Calculated properties

With HSE06, we obtain for a substitutional Pt dopant neighboring the Li interstitial (Pt_Si–Li_i) in diamond cubic silicon (charge -1, spin 1, about Cs symmetry, nucleus: Si with 1 Pt at 2.35 Å, 3 Si at 2.35 to 2.40 Å and 1 Li at 2.69 Å, 2.35 Å from the atom with the most spin, mean of 2 alike) (remark: the ground state is unsure; sensitive to the k-mesh; rough, as it's sensitive to the k-mesh; the isotropic part lacks core polarization) a ²⁹Si Fermi contact term of -81.3 MHz and a b(²⁹Si) (A∥ = a + 2b) of -9.86 MHz.

With HSE06, we obtain for a Re-for-Si substitution (Re_Si) in 4H-silicon carbide (4H polytype, charge +2, spin 1/2, on the quasi-cubic site of Si, about C1 symmetry, nucleus: Si with 4 C at 1.86 to 1.93 Å, 3.11 Å from the atom with the most spin) (remark: the isotropic part lacks core polarization) a ²⁹Si Fermi contact term of -31.2 MHz and a b(²⁹Si) (A∥ = a + 2b) of -2.86 MHz.

Calculations on a Sn-for-Si substitution neighboring a Zr-for-Si substitution (Sn_Si–Zr_Si) in alpha-quartz silica (P3_221) (charge +1, spin 1/2, about C1 symmetry, nucleus: Si with 4 O at 1.59 to 1.63 Å, 3.71 Å from the atom with the most spin) with DD-PBE0 on HSE06 geometries (remark: the isotropic part lacks core polarization) yield a ²⁹Si Fermi contact term of 0.95 MHz and a b(²⁹Si) (A∥ = a + 2b) of -0.32 MHz.

With DD-PBE0 on HSE06 geometries, we obtain for a Re-for-Si substitution (Re_Si) in β-silicon nitride (charge +2, spin 1/2, about Cs symmetry, nucleus: Si with 4 N at 1.70 to 1.78 Å, 3.03 Å from the atom with the most spin, mean of 2 alike) (remark: the isotropic part lacks core polarization) a ²⁹Si Fermi contact term of -22.8 MHz and a b(²⁹Si) (A∥ = a + 2b) of -2.51 MHz.

Calculations on Mn on Hf's site in HfSiO4 (I41/amd) (charge -1, spin 2, about C2v symmetry, nucleus: Si with 4 O at 1.63 to 1.64 Å, 3.62 Å from the atom with the most spin, mean of 2 alike) with HSE06 (remark: the isotropic part lacks core polarization) yield a ²⁹Si Fermi contact term of -2.23 MHz and a b(²⁹Si) (A∥ = a + 2b) of -0.42 MHz.

With PBEsol on HSE06 geometries, we obtain for vanadium (V, which isn't a vacancy) on Si's site in Si2N2O (Cmc21) (charge -1, spin 1, about C1 symmetry, nucleus: Si with 1 O at 1.63 Å and 3 N at 1.67 to 1.74 Å, 3.02 Å from the atom with the most spin) (remark: the isotropic part lacks core polarization) a ²⁹Si Fermi contact term of -16.4 MHz and a b(²⁹Si) (A∥ = a + 2b) of -0.93 MHz.